Ag2PbSnCl6 in R3, F substituting for Cl (site 1 of 2), 1 in 24; DFT-PBEsol; substitution energy E_sub: -1.38 eV
Rb4IrO4 in No. 12, neutral oxygen vacancy (VO), 36-atom cell; r2SCANh (remark: doubtful); calculated largest spacing between adjacent energy levels near the Fermi level: 0.569 eV
Hf3ZrPd2 in No. 99; PET-OMAD-S (machine-learned potential); mean atomic volume: 19.0 Å³ per atom
RuPt4Pd3 in No. 139, (100) facet, 7.7 Å film; DFT-PBEsol; vacuum work function: 5.40 eV
Sc5Fe in No. 12, (110) facet, 12.2 Å film; DFT-r2SCAN; surface energy σ: 1.59 J/m²
Ge3STe2 in No. 1; DFT-HSE06; calculated largest spacing between adjacent energy levels near the Fermi level: 0.698 eV; calculated occupied-unoccupied gap: 0.698 eV
Na2HSI in No. 2, bismuth atom occupying a sulfur lattice site (BiS), 1 in 6; DD-RSH-CAM (remark: doubtful: the run may have ended in a false, metastable or unconverged electronic or spin state); calculated largest spacing between adjacent energy levels near the Fermi level: 1.279 eV; calculated occupied-unoccupied gap: 0.000 eV; net spin magnetisation per cell: 0.500 μB; largest atomic spin magnetic moment: 0.222 μB
CuInGeO4 in Cc, Cr substituting for Ge, 1 in 4; MGGAC; calculated largest spacing between adjacent energy levels near the Fermi level: 0.507 eV; calculated occupied-unoccupied gap: 0.507 eV
SnS2 in No. 166, rhodium atom occupying a tin lattice site (RhSn) (site 2 of 2), 1 in 12; optB86b-vdW; net spin magnetisation per cell: 1 μB; largest atomic spin magnetic moment: 0.156 μB
Sc2Si3 in No. 43, lutetium atom occupying a scandium lattice site (LuSc), 1 in 12; DFT-r2SCAN; density of states N(E) averaged over approximately E_F ± 0.4 eV: 0.356 states/eV per atom
YIrO4 in No. 14; DFT-r2SCAN; minimum nearest-neighbour distance: 1.923 angstrom
IrRhCoAl3 in P4mm, Pt substituting for Ir, 1 in 4; PBEsol+DMFT; largest long-lived d-shell local moment in the paramagnetic state: 0.355 μB; maximum equal-time d-shell moment: 1.359 μB